DFT results

formula	symmetry	case	method	computed E_gap [eV]
Ca4GeS3Te2	C2	-2.4% uniaxial strain along [100], other dimensions held	DFT-HSE06	2.44
Cd6Si2NF	Fm-3m	-	DFT-HSE06	0.00